Computed values

[HSE06] CuAu-type GaInAs2, antimony-on-gallium substitution (SbGa), total spin moment of 0 μB in the +2 charge state and 1 μB in the +1 charge state (remark: such values missed their lab check): Franck–Condon relaxation energy in charge state +2 after a vertical transition from charge state +1 = 0.19 eV, Huang–Rhys factor in charge state +2, starting from the geometry of charge state +1 = 12, effective phonon energy ħΩ in charge state +2, along the +2/+1 configuration coordinate = 15 meV, Franck–Condon relaxation energy in charge state +1 after a vertical transition from charge state +2 = 0.17 eV, Huang–Rhys factor in charge state +1, starting from the geometry of charge state +2 = 11, effective phonon energy ħΩ in charge state +1, along the +2/+1 configuration coordinate = 15 meV
[r2SCAN] AlN, carbon-on-aluminum substitution (CAl), total spin moment of 0 μB in the +1 charge state and 1 μB in the 0 charge state (remark: from an extrapolated curve; such values missed their lab check): Franck–Condon relaxation energy in charge state 0 after a vertical transition from charge state +1 = 2.41 eV
[r2SCAN] wurtzite GaN [P63mc], Ca on Ga's site next to Cd on Ga's site, net spin 1 μB at charge -1 and 0 μB at charge -2, in a metastable form at charge -2 (remark: the pair isn't bound at some charges; such values missed their lab check): Franck–Condon relaxation energy in charge state -1 after a vertical transition from charge state -2 = 0.34 eV, Huang–Rhys factor in charge state -1, starting from the geometry of charge state -2 = 9.3, effective phonon energy ħΩ in charge state -1, along the -1/-2 configuration coordinate = 26 meV, Franck–Condon relaxation energy in charge state -2 after a vertical transition from charge state -1 = 0.42 eV, Huang–Rhys factor in charge state -2, starting from the geometry of charge state -1 = 11, effective phonon energy ħΩ in charge state -2, along the -1/-2 configuration coordinate = 28 meV
[HISS] beta-Ga2O3 [C2/m], interstitial H next to interstitial O, net spin 1 μB at charge +2 and 0 μB at charge +1 (remark: the pair isn't bound at some charges; such values missed their lab check): Franck–Condon relaxation energy in charge state +2 after a vertical transition from charge state +1 = 1.65 eV, Huang–Rhys factor in charge state +2, starting from the geometry of charge state +1 = 46, effective phonon energy ħΩ in charge state +2, along the +2/+1 configuration coordinate = 32 meV, Franck–Condon relaxation energy in charge state +1 after a vertical transition from charge state +2 = 1.89 eV, Huang–Rhys factor in charge state +1, starting from the geometry of charge state +2 = 42, effective phonon energy ħΩ in charge state +1, along the +2/+1 configuration coordinate = 41 meV